Simulation summary

| Crystal | Symmetry | Case | Theory | Remark | E_surf [J m⁻²] |
|---|---|---|---|---|---|
| tetragonal TlBe₄Cu₄Ni(001) | P4/nmm, #129 | - | r2SCAN | - | 0.39 |
| chalcopyrite CuGaSe2 | I-42d | (111) surface | r2SCAN+rVV10 | may be polar | 0.73 |
| rhombohedral Ti₆HfS₁₄(0001) | R-3, #148 | - | r2SCAN+rVV10 | - | 0.11 |
| monoclinic K₂NH₂(001) | C2, #5 | - | r2SCAN+rVV10 | - | 0.19 |
| orthorhombic Sn₂CaCs₃Br₉(010) | Ima2, #46 | - | r2SCAN+rVV10 | - | 0.24 |
| HgNbO3 | Pm-3m | (110) surface | r2SCAN | perhaps lowered by a distortion | 0.27 |
| Be2BPN4 | I-42m | (112) surface | r2SCAN | may be polar | 2.84 |
| tetragonal IrMnHf₂(111) | P4/mmm, #123 | ISPIN = 1 | r2SCAN | - | 2.46 |
| Li3BiO4 | P42/mnm | (100) surface | r2SCAN+rVV10 | - | 0.87 |
| η-phase (Ni₂Nb₃Si) | - | (100)-oriented surface, ISPIN = 1 | r2SCAN | - | 2.75 |
| triclinic Sn₂(AsO₄)(PO₄)(OH)₂·2H₂O(011) | P1, #1 | - | r2SCAN | may be polar | 0.56 |
| cubic Al₂Re₃B(210) | P4₁32, #213 | - | r2SCAN | - | 2.12 |
| orthorhombic calcium pyroantimonate(110) | Imma, #74 | - | r2SCAN | may be polar | 1.58 |
| monoclinic In₄Sc₆CuAg₄Li₅O₂₀(110) | C2/m, #12 | - | r2SCAN | - | 1.23 |
| tetragonal MnGe₂O₆(110) | P4₂/mnm, #136 | - | r2SCAN | - | 1.14 |
| hexagonal Th₂InLa₃N₄(10-18) | P6₃/mmc, #194 | - | r2SCAN | - | 1.03 |